Simulation summary

r2SCAN gives La₆O₈Se [R-3] a mean phonon frequency (La) of 135 cm-1, a mean phonon frequency (O) of 320 cm-1 and a mean phonon frequency (Se) of 166 cm-1.

r2SCAN+rVV10 predicts that Na₃Tl₃GeI₈ [R-3m] has a mean phonon frequency (Na) of 131 cm-1, a mean phonon frequency (Tl) of 41 cm-1, a mean phonon frequency (Ge) of 93 cm-1 and a mean phonon frequency (I) of 62 cm-1.

r2SCAN gives SrMgP3O2N5 [P21/c] a mean phonon frequency (Sr) of 116 cm-1, a mean phonon frequency (Mg) of 314 cm-1, a mean phonon frequency (P) of 600 cm-1, a mean phonon frequency (O) of 497 cm-1 and a mean phonon frequency (N) of 656 cm-1.

r2SCAN gives Ba2YIrO6 [Fm-3m] a mean phonon frequency of 284 cm-1, a Debye temperature of the mean phonon frequency of 544 K, a widest phonon gap of 115 cm-1, a zero point energy of 52.8 meV/atom and an isochoric specific heat at 298 K of 0.318 J/(g K).

r2SCAN predicts that RbAuH₄ [C2/c] has a mean phonon frequency (Rb) of 66 cm-1, a mean phonon frequency (Au) of 63 cm-1 and a mean phonon frequency (H) of 1085 cm-1.

r2SCAN predicts that CuScZrS₄ [Imma] has a mean phonon frequency (Cu) of 120 cm-1, a mean phonon frequency (Sc) of 213 cm-1, a mean phonon frequency (Zr) of 153 cm-1 and a mean phonon frequency (S) of 252 cm-1.

r2SCAN predicts that CuScSeS [C2/m] has a mean phonon frequency (Cu) of 118 cm-1, a mean phonon frequency (Sc) of 200 cm-1, a mean phonon frequency (Se) of 153 cm-1 and a mean phonon frequency (S) of 257 cm-1.

r2SCAN+U gives LiMn₄O₈ [P2₁2₁2₁] a mean phonon frequency (Li) of 398 cm-1, a mean phonon frequency (Mn) of 321 cm-1 and a mean phonon frequency (O) of 480 cm-1.

r2SCAN+rVV10 gives Mn2HfTe4 [C2/m] a mean phonon frequency of 111 cm-1, a Debye temperature of the mean phonon frequency of 212 K, a widest phonon gap of 0 cm-1, a zero point energy of 20.6 meV/atom and an isochoric specific heat at 298 K of 0.213 J/(g K).

r2SCAN+U predicts that AgPdCrO₄ [Imma] has a mean phonon frequency (Ag) of 104 cm-1, a mean phonon frequency (Pd) of 249 cm-1, a mean phonon frequency (Cr) of 306 cm-1 and a mean phonon frequency (O) of 464 cm-1.

r2SCAN+rVV10 predicts that MnTe2S6 [C2/m] has a mean phonon frequency of 193 cm-1, a Debye temperature of the mean phonon frequency of 370 K, a widest phonon gap of 19 cm-1, a zero point energy of 35.9 meV/atom and an isochoric specific heat at 298 K of 0.411 J/(g K).

r2SCAN+U gives knebelite (MnFeSiO₄) a mean phonon frequency (Mn) of 189 cm-1, a mean phonon frequency (Fe) of 193 cm-1, a mean phonon frequency (Si) of 577 cm-1 and a mean phonon frequency (O) of 471 cm-1.

r2SCAN gives MnAl₂SeS₃ [P1] a mean phonon frequency (Mn) of 160 cm-1, a mean phonon frequency (Al) of 325 cm-1, a mean phonon frequency (Se) of 149 cm-1 and a mean phonon frequency (S) of 254 cm-1.

r2SCAN predicts that Ca2Ag3RuO6 [C2/m] has a mean phonon frequency (Ag) of 106 cm-1, a mean phonon frequency (Ca) of 231 cm-1, a mean phonon frequency (Ru) of 251 cm-1 and a mean phonon frequency (O) of 427 cm-1.

r2SCAN predicts that LiCaAlF₆ (LiCAF) has a mean phonon frequency (Li) of 378 cm-1, a mean phonon frequency (Ca) of 226 cm-1, a mean phonon frequency (Al) of 465 cm-1 and a mean phonon frequency (F) of 316 cm-1.

r2SCAN predicts that MgPtAsO₆ [P-31c] has a mean phonon frequency of 410 cm-1, a Debye temperature of the mean phonon frequency of 786 K, a widest phonon gap of 77 cm-1, a zero point energy of 76.2 meV/atom and an isochoric specific heat at 298 K of 0.411 J/(g K).

r2SCAN predicts that ZnSnP₂O₇ [P-1] has a mean phonon frequency (Zn) of 175 cm-1, a mean phonon frequency (Sn) of 114 cm-1, a mean phonon frequency (P) of 633 cm-1 and a mean phonon frequency (O) of 507 cm-1.

r2SCAN+rVV10 predicts that SrAu₂Te₂ [P-3m1] has a mean phonon frequency (Sr) of 104 cm-1, a mean phonon frequency (Au) of 63 cm-1 and a mean phonon frequency (Te) of 104 cm-1.

r2SCAN gives Na₂UTeO₇ [Ama2] a mean phonon frequency (Na) of 161 cm-1, a mean phonon frequency (U) of 155 cm-1, a mean phonon frequency (Te) of 259 cm-1 and a mean phonon frequency (O) of 425 cm-1.

r2SCAN+U gives CaFe₂Sb₂(PO₄)₆ [R-3] a mean phonon frequency (Ca) of 169 cm-1, a mean phonon frequency (Fe) of 256 cm-1, a mean phonon frequency (Sb) of 245 cm-1, a mean phonon frequency (P) of 648 cm-1 and a mean phonon frequency (O) of 518 cm-1.

r2SCAN predicts that YAgGe [F-43m] has a mean phonon frequency of 134 cm-1, a Debye temperature of the mean phonon frequency of 257 K, a widest phonon gap of 11 cm-1, a zero point energy of 24.9 meV/atom and an isochoric specific heat at 298 K of 0.267 J/(g K).

r2SCAN gives Bi₂MgPtO₆ [P2₁/c] a mean phonon frequency (Bi) of 103 cm-1, a mean phonon frequency (Mg) of 304 cm-1, a mean phonon frequency (Pt) of 199 cm-1 and a mean phonon frequency (O) of 410 cm-1.

r2SCAN predicts that BaPtRhO₆ [P312] has a mean phonon frequency (Ba) of 86 cm-1, a mean phonon frequency (Pt) of 186 cm-1, a mean phonon frequency (Rh) of 259 cm-1 and a mean phonon frequency (O) of 431 cm-1.

r2SCAN gives La2CuS4 [P21/c] a mean phonon frequency (La) of 106 cm-1, a mean phonon frequency (Cu) of 126 cm-1 and a mean phonon frequency (S) of 227 cm-1.